First-principles data

r²SCAN+U run on MgGe2VO6 [P21/c, no. 14] finished: number of electrons in occupied 2p states per O atom = 5.1, occupied O 2p band centre relative to the VBM = -5.71 eV
r2SCAN meta-GGA run on Au10Pt2La [Fmmm, no. 69] finished: number of electrons in occupied 5d states per La atom = 1.9, E_F-referenced center of mass of the occupied La 5d partial DOS = -3.78 eV, number of electrons in occupied 4f states per La atom = 0.2, E_F-referenced center of mass of the occupied La 4f partial DOS = -2.63 eV, number of electrons in occupied 5d states per Pt atom = 9.1, E_F-referenced center of mass of the occupied Pt 5d partial DOS = -2.89 eV
r²SCAN+rVV10 run on PdAgSbTe3 [Pnma, no. 62] finished: number of electrons in occupied 4d states per Ag atom = 9.8, E_F-referenced center of mass of the occupied Ag 4d partial DOS = -4.89 eV, number of electrons in occupied 4d states per Pd atom = 9.2, E_F-referenced center of mass of the occupied Pd 4d partial DOS = -3.71 eV, number of electrons in occupied 5s states per Sb atom = 1.9, E_F-referenced center of mass of the occupied Sb 5s partial DOS = -9.20 eV
r²SCAN+rVV10 run on BiRhSr2N [P4/mmm, no. 123] finished: number of electrons in occupied 4d states per Rh atom = 8.0, E_F-referenced center of mass of the occupied Rh 4d partial DOS = -2.42 eV, number of electrons in occupied 6s states per Bi atom = 1.8, E_F-referenced center of mass of the occupied Bi 6s partial DOS = -10.48 eV, number of electrons in occupied 6p states per Bi atom = 4.4, E_F-referenced center of mass of the occupied Bi 6p partial DOS = -1.89 eV
r2SCAN meta-GGA run on Ga5ZnRh6 [Cmmm, no. 65] finished: number of electrons in occupied 4d states per Rh atom = 8.5, E_F-referenced center of mass of the occupied Rh 4d partial DOS = -3.06 eV, number of electrons in occupied 3d states per Zn atom = 10, E_F-referenced center of mass of the occupied Zn 3d partial DOS = -7.61 eV, number of electrons in occupied 4s states per Ga atom = 1.0, E_F-referenced center of mass of the occupied Ga 4s partial DOS = -8.16 eV
r2SCAN meta-GGA run on Al4InZn3La2 [P-4m2, no. 115] finished: number of electrons in occupied 5s states per In atom = 1.0, E_F-referenced center of mass of the occupied In 5s partial DOS = -6.76 eV, number of electrons in occupied 5p states per In atom = 2.4, E_F-referenced center of mass of the occupied In 5p partial DOS = -3.53 eV, number of electrons in occupied 3p states per Al atom = 2.5, E_F-referenced center of mass of the occupied Al 3p partial DOS = -2.92 eV
r2SCAN meta-GGA run on Ba7BrClF12 [P-6, no. 174] finished: number of electrons in occupied 5p states per Ba atom = 5.9, occupied Ba 5p band centre relative to the VBM = -9.52 eV, number of electrons in occupied 4p states per Br atom = 5.8, occupied Br 4p band centre relative to the VBM = -0.31 eV, number of electrons in occupied 3p states per Cl atom = 5.8, occupied Cl 3p band centre relative to the VBM = -0.95 eV
r2SCAN meta-GGA run on Al3Pd2Sr [P6/mmm, no. 191] finished: number of electrons in occupied 4d states per Pd atom = 9.4, E_F-referenced center of mass of the occupied Pd 4d partial DOS = -3.77 eV, number of electrons in occupied 3p states per Al atom = 2.4, E_F-referenced center of mass of the occupied Al 3p partial DOS = -3.08 eV
r²SCAN+rVV10 run on La8P4Se3 [C2/m, no. 12] finished: number of electrons in occupied 5d states per La atom = 2.0, number of electrons in occupied 4f states per La atom = 0.2, E_F-referenced center of mass of the occupied La 4f partial DOS = -2.29 eV, number of electrons in occupied 3p states per P atom = 3.8, E_F-referenced center of mass of the occupied P 3p partial DOS = -2.55 eV, number of electrons in occupied 4p states per Se atom = 4.4
r2SCAN meta-GGA run on LaIrPdP2 [P4/nmm] finished: number of electrons in occupied 4d states per Pd atom = 9.2, E_F-referenced center of mass of the occupied Pd 4d partial DOS = -3.27 eV, number of electrons in occupied 3p states per P atom = 3.6, E_F-referenced center of mass of the occupied P 3p partial DOS = -4.36 eV
r2SCAN meta-GGA run on Sc4GaGeN2 [P-6m2] finished: number of electrons in occupied 4s states per Ge atom = 1.5, E_F-referenced center of mass of the occupied Ge 4s partial DOS = -8.42 eV, number of electrons in occupied 4p states per Ge atom = 3.0, E_F-referenced center of mass of the occupied Ge 4p partial DOS = -2.57 eV, number of electrons in occupied 2p states per N atom = 4.2, E_F-referenced center of mass of the occupied N 2p partial DOS = -4.14 eV
r2SCAN meta-GGA run on Co2KAs2 [I4/mmm, no. 139] finished: number of electrons in occupied 3p states per K atom = 6.0, E_F-referenced center of mass of the occupied K 3p partial DOS = -15.23 eV, number of electrons in occupied 3d states per Co atom = 8.0, E_F-referenced center of mass of the occupied Co 3d partial DOS = -2.24 eV, number of electrons in occupied 4s states per As atom = 1.7, E_F-referenced center of mass of the occupied As 4s partial DOS = -11.81 eV
r2SCAN meta-GGA run on AuPtScY [P4mm, no. 99] finished: number of electrons in occupied 5d states per Au atom = 9.6, E_F-referenced center of mass of the occupied Au 5d partial DOS = -5.17 eV
r2SCAN meta-GGA run on Nb2Ti2Hf [P21/m, no. 11] finished: number of electrons in occupied 5d states per Hf atom = 3.1, E_F-referenced center of mass of the occupied Hf 5d partial DOS = -1.59 eV, number of electrons in occupied 3d states per Ti atom = 2.8, E_F-referenced center of mass of the occupied Ti 3d partial DOS = -1.19 eV, number of electrons in occupied 4d states per Nb atom = 4.5, E_F-referenced center of mass of the occupied Nb 4d partial DOS = -1.59 eV
r2SCAN meta-GGA run on CuKRb2F6 [I4/m, no. 87] finished: number of electrons in occupied 4p states per Rb atom = 6.0, occupied Rb 4p band centre relative to the VBM = -7.58 eV, number of electrons in occupied 3p states per K atom = 6.0, occupied K 3p band centre relative to the VBM = -9.87 eV, number of electrons in occupied 3d states per Cu atom = 8.7, occupied Cu 3d band centre relative to the VBM = -2.98 eV
r²SCAN+U run on BiFeSc2O6 [R3] finished: number of electrons in occupied 6s states per Bi atom = 1.8, occupied Bi 6s band centre relative to the VBM = -8.35 eV, number of electrons in occupied 6p states per Bi atom = 1.3, occupied Bi 6p band centre relative to the VBM = -4.18 eV, number of electrons in occupied 3d states per Fe atom = 5.6, occupied Fe 3d band centre relative to the VBM = -6.21 eV